Calculated properties

r2SCAN run on rhombohedral W4C3 [R-3m, No. 166], (11-20) face, 4.5 Å slab finished: mean nearest-neighbor separation = 2.042 angstrom, slab thickness d between the centres of the outermost atoms = 3.257 angstrom, separation of the closest pair of atoms = 2.006 angstrom
r2SCAN run on orthorhombic YAu [Cmcm, No. 63], (100) face, 7.4 Å slab finished: mean nearest-neighbor separation = 2.935 angstrom, slab thickness d between the centres of the outermost atoms = 5.567 angstrom, separation of the closest pair of atoms = 2.886 angstrom
r2SCAN run on Ti2CoGa [P4/mmm], (110) surface, 5.9 Å film finished: mean nearest-neighbor separation = 2.527 angstrom, slab thickness d between the centres of the outermost atoms = 4.037 angstrom, separation of the closest pair of atoms = 2.441 angstrom
PBEsol run on Y2Ge3N4O3, (100)-oriented film, ≈8-Å-thick layer with the outermost N substituted by Sb, indices in the ordered crystal's lattice basis finished: mean nearest-neighbor separation = 1.963 angstrom, separation of the outermost nuclei along the surface normal = 8.529 angstrom, distance from a substituted site to the nearest host atom in the film = 2.596 angstrom
r2SCAN run on tetragonal Ag4Al [I4/m, No. 87], (110) face, 4.5 Å slab finished: mean nearest-neighbor separation = 2.702 angstrom, slab thickness d between the centres of the outermost atoms = 3.117 angstrom, separation of the closest pair of atoms = 2.671 angstrom
HSE06 run on trigonal SrSn2Te3 [P-3m1, No. 164], (11-20) face, 9.0 Å slab finished: mean nearest-neighbor separation = 3.005 angstrom, slab thickness d between the centres of the outermost atoms = 7.004 angstrom, separation of the closest pair of atoms = 2.944 angstrom
r2SCAN run on WMoC2 [Imm2], (100) surface, 5.8 Å film finished: mean nearest-neighbor separation = 2.087 angstrom, slab thickness d between the centres of the outermost atoms = 4.172 angstrom, separation of the closest pair of atoms = 2.026 angstrom
HSE06+D3 run on monoclinic AsSe2 [C2/m, No. 12], free-standing 2D crystal, 3 monolayers finished: mean nearest-neighbor separation = 2.360 angstrom, separation of the outermost nuclei along the surface normal = 13.95 angstrom, mean interlayer d-spacing = 5.448 angstrom
PBEsol run on Mg2Pt4Pd2B, (101)-oriented film, t_film ≈ 9 Å, surface ∥ parent {111}_cubic, outermost Mg → Cd finished: mean nearest-neighbor separation = 2.231 angstrom, separation of the outermost nuclei along the surface normal = 7.323 angstrom, distance from a substituted site to the nearest host atom in the film = 2.818 angstrom
r2SCAN+D3(BJ) run on monoclinic NbTi2Mo2S10 [Cm, No. 8], free-standing 2D crystal, 2 monolayers finished: mean nearest-neighbor separation = 2.418 angstrom, separation of the outermost nuclei along the surface normal = 9.184 angstrom, mean interlayer d-spacing = 6.025 angstrom
HSE06 run on spodumene (LiAlSi2O6), (001) face, 9.8 Å slab finished: mean nearest-neighbor separation = 1.650 angstrom, slab thickness d between the centres of the outermost atoms = 9.324 angstrom, separation of the closest pair of atoms = 1.552 angstrom
r2SCAN run on hexagonal Cu5Al [P-62m, No. 189], (10-10) face, 15.3 Å slab finished: mean nearest-neighbor separation = 2.503 angstrom, slab thickness d between the centres of the outermost atoms = 13.88 angstrom, separation of the closest pair of atoms = 2.457 angstrom